We ran HSE06 on the (110) surface of MgIr2In (Fm-3m) (6.7 Å thin film) and found that its calculated energy band gap is 0.0 eV.

When the (110) surface of Ru4Ni (Immm) (8.6 Å thin film) is calculated with SOGGA (remark: doubtful: it includes the strain energy of another functional's geometry), the surface energy is 2.9 J/m^2.

We ran r²SCAN+D3(BJ) on TiSn3S3Se5 (Pm) and found that its average volume per atom is 24 A^3/atom.

When substitutional Ga on the Si site in thortveitite-type indium pyrosilicate (substitution level 1/8) is calculated with DD-RSH-CAM, the calculated highest occupied to lowest unoccupied eigenvalue gap is 3.764 eV, the cell spin magnetic moment is 1 Bohr magnetons and the maximum local spin moment is 0.536 Bohr magnetons.

We ran vdW-DF-cx on RuNiCu8Al2 (P3m1) and found that its density of states N(E) averaged over approximately E_F ± 0.4 eV is 0.562 states/eV per atom.

When a neutral vacant Ti site (site 2 of 6) in Ti4O (Pmmm) (supercell of 30 atoms) is calculated with LDA (remark: doubtful: the average over energy may be far from the value at the Fermi level itself, and can even change the other way), the density of states N(E) averaged over approximately E_F ± 0.4 eV is 0.853 states/eV per atom.

When the (110) surface of K5AuI4 (I4/mmm) (13.9 Å thin film) is calculated with PBEsol, the conduction band minimum below the vacuum level is 2.1 eV.

We ran PBEsol+D3(BJ) on N substituting for O (1-fold site) in a sheet of CuSO4 (1 in 16) (remark: not the ground state) and found that its cell spin magnetic moment is 3 Bohr magnetons and its maximum local spin moment is 0.505 Bohr magnetons.

We ran SevenNet-l3i5 (machine-learned potential) on CrPtNi6 (Fmmm) and found that its average volume per atom is 12 A^3/atom.

When BaBiSbB2O7 (R3) is calculated with r2SCAN, the m_e* is 0.63 m_e.

We ran PBEsol on a neutral vacant Ti site in TiNi5As (P4/mmm) (28-atom simulation cell, with respect to the elemental phases) and found that its formation enthalpy is 3.2 eV.

When substitutional Hf on the La site in La2Pt3Ga4Al (P-4m2) (substitution level 1/8) is calculated with HSE06 (remark: doubtful), the substitutional energy is 1.8 eV.